DFT results

Ca2TeCl2 [P-3m1] by DFT (PBEsol) => single-crystal elastic constant C33 38.63 GPa, single-crystal elastic constant C44 30.57 GPa, ν_H 0.317, longitudinal sound velocity v_l (polycrystalline) 4.222 km/s, transverse acoustic velocity v_T in polycrystalline form 2.188 km/s, Debye temperature from elastic constants 242.5 K
Mg2CoCu3 [R-3m] by DFT (PBEsol) => single-crystal elastic constant C33 197.7 GPa, single-crystal elastic constant C44 43.30 GPa, maximum phonon frequency at Γ (simulation cell) 327.9 1/cm, ν_H 0.306, longitudinal sound velocity v_l (polycrystalline) 5.505 km/s, transverse acoustic velocity v_T in polycrystalline form 2.911 km/s
CaAg4Sb2 [R-3m] by DFT (PBEsol) => single-crystal elastic constant C33 81.49 GPa, single-crystal elastic constant C44 13.69 GPa, ν_H 0.382, longitudinal sound velocity v_l (polycrystalline) 3.311 km/s, transverse acoustic velocity v_T in polycrystalline form 1.446 km/s, Debye temperature from elastic constants 175.4 K
CsMgSbBr6 [P312] by DFT-LDA => single-crystal elastic constant C33 16.53 GPa, single-crystal elastic constant C44 7.30 GPa, ν_H 0.362, longitudinal sound velocity v_l (polycrystalline) 2.464 km/s, transverse acoustic velocity v_T in polycrystalline form 1.147 km/s, Debye temperature from elastic constants 116.0 K
Zr4Au [I4/mmm] by DFT (PBEsol) => single-crystal elastic constant C33 143.0 GPa, single-crystal elastic constant C44 62.93 GPa, ħω_p (directional average) 3.390 eV, bare c-axis plasma frequency ω_p,c 3.072 eV, ρ × λ (directional average) 16.79 10⁻¹⁶ Ω m², ρ_0λ within the basal plane 15.17 10⁻¹⁶ Ω m²
Zr2SSeTe2 [P3m1] by rev-vdW-DF2 => single-crystal elastic constant C33 39.31 GPa, single-crystal elastic constant C44 11.81 GPa, ν_H 0.231
MoNi2Al [P4/mmm] by HSE06 hybrid DFT => single-crystal elastic constant C33 283.2 GPa, single-crystal elastic constant C44 150.7 GPa, ν_H 0.297, longitudinal sound velocity v_l (polycrystalline) 6.553 km/s, transverse acoustic velocity v_T in polycrystalline form 3.519 km/s, Debye temperature from elastic constants 508.9 K
CuSnS3 [R-3] by rVV10 => single-crystal elastic constant C33 35.92 GPa, single-crystal elastic constant C44 6.01 GPa, ν_H 0.345
Hf3Te5Se [R3] by optB88-vdW => single-crystal elastic constant C33 33.55 GPa, single-crystal elastic constant C44 10.33 GPa, ν_H 0.228
Cs2SnClBr5 [I4mm] by DFT (PBEsol) => single-crystal elastic constant C33 16.89 GPa, single-crystal elastic constant C44 7.54 GPa, ν_H 0.264, longitudinal sound velocity v_l (polycrystalline) 2.084 km/s, transverse acoustic velocity v_T in polycrystalline form 1.181 km/s, Debye temperature from elastic constants 120.1 K
CsRbCd2As2 [P4mm] by DFT (PBEsol) => single-crystal elastic constant C33 25.95 GPa, single-crystal elastic constant C44 9.68 GPa, ν_H 0.240, longitudinal sound velocity v_l (polycrystalline) 2.734 km/s, transverse acoustic velocity v_T in polycrystalline form 1.599 km/s, Debye temperature from elastic constants 170.2 K
FeIn3 [P4_2/mnm] by DFT (PBEsol) => single-crystal elastic constant C33 117.4 GPa, single-crystal elastic constant C44 63.38 GPa, ν_H 0.260, longitudinal sound velocity v_l (polycrystalline) 4.372 km/s, transverse acoustic velocity v_T in polycrystalline form 2.491 km/s, Debye temperature from elastic constants 301.6 K
Mo4Al3 [I4/mmm] by DFT (PBEsol) => single-crystal elastic constant C33 266.7 GPa, single-crystal elastic constant C44 104.6 GPa, ν_H 0.283, longitudinal sound velocity v_l (polycrystalline) 6.614 km/s, transverse acoustic velocity v_T in polycrystalline form 3.641 km/s, Debye temperature from elastic constants 488.9 K
Ga3BN2P2 [P-4m2] by DFT (PBEsol) => single-crystal elastic constant C33 226.7 GPa, single-crystal elastic constant C44 119.5 GPa, ν_H 0.238, empirical Vickers hardness estimate 13.96 GPa, longitudinal sound velocity v_l (polycrystalline) 7.465 km/s, transverse acoustic velocity v_T in polycrystalline form 4.378 km/s
V4MoAl [P4/mmm] by DFT (PBEsol) => single-crystal elastic constant C33 275.6 GPa, single-crystal elastic constant C44 39.71 GPa, ħω_p (directional average) 3.887 eV, basal-plane Drude plasma energy ħω_p 4.144 eV, bare c-axis plasma frequency ω_p,c 3.313 eV, ρ × λ (directional average) 12.12 10⁻¹⁶ Ω m²
Ba2IrAuN [P4/mmm] by DFT (PBEsol) => single-crystal elastic constant C33 334.6 GPa, single-crystal elastic constant C44 19.08 GPa, ν_H 0.303, longitudinal sound velocity v_l (polycrystalline) 3.556 km/s, transverse acoustic velocity v_T in polycrystalline form 1.891 km/s, Debye temperature from elastic constants 217.7 K
CaTaO3 [P4/mbm] by DFT (PBEsol) => single-crystal elastic constant C33 464.1 GPa, single-crystal elastic constant C44 49.94 GPa, maximum phonon frequency at Γ (simulation cell) 705.2 1/cm, ν_H 0.310, longitudinal sound velocity v_l (polycrystalline) 6.263 km/s, transverse acoustic velocity v_T in polycrystalline form 3.285 km/s
NbPtS2Se2 [P-3m1] by HSE06+D3(BJ) => single-crystal elastic constant C33 53.66 GPa, single-crystal elastic constant C44 26.28 GPa, ν_H 0.249
Ti2VB2 [P4/mbm] by DFT (PBEsol) => single-crystal elastic constant C33 368.1 GPa, single-crystal elastic constant C44 173.6 GPa, ν_H 0.206, longitudinal sound velocity v_l (polycrystalline) 9.084 km/s, transverse acoustic velocity v_T in polycrystalline form 5.525 km/s, Debye temperature from elastic constants 821.1 K
ZnZrO3 [R3c] by DFT (PBEsol) => single-crystal elastic constant C33 228.1 GPa, single-crystal elastic constant C44 68.36 GPa, ν_H 0.323, longitudinal sound velocity v_l (polycrystalline) 6.708 km/s, transverse acoustic velocity v_T in polycrystalline form 3.428 km/s, Debye temperature from elastic constants 505.5 K
Sr2CoAuC [P4/mmm] by HSE06 hybrid DFT => single-crystal elastic constant C33 267.7 GPa, single-crystal elastic constant C44 14.81 GPa, ν_H 0.287, longitudinal sound velocity v_l (polycrystalline) 4.024 km/s, transverse acoustic velocity v_T in polycrystalline form 2.200 km/s, Debye temperature from elastic constants 261.9 K
CaYS2 [P6_3/mmc] by DFT (PBEsol) => single-crystal elastic constant C33 142.0 GPa, single-crystal elastic constant C44 52.81 GPa, ν_H 0.247, longitudinal sound velocity v_l (polycrystalline) 6.119 km/s, transverse acoustic velocity v_T in polycrystalline form 3.544 km/s, Debye temperature from elastic constants 422.6 K
In4BAs4Sb [R3m] by DFT (PBEsol) => single-crystal elastic constant C33 121.2 GPa, single-crystal elastic constant C44 22.74 GPa, ν_H 0.329, empirical Vickers hardness estimate 3.293 GPa, longitudinal sound velocity v_l (polycrystalline) 3.914 km/s, transverse acoustic velocity v_T in polycrystalline form 1.975 km/s
TaW2Mo5 [I4/mmm] by DFT (PBEsol) => single-crystal elastic constant C33 488.4 GPa, single-crystal elastic constant C44 107.3 GPa, ν_H 0.304, longitudinal sound velocity v_l (polycrystalline) 5.753 km/s, transverse acoustic velocity v_T in polycrystalline form 3.054 km/s, Debye temperature from elastic constants 406.1 K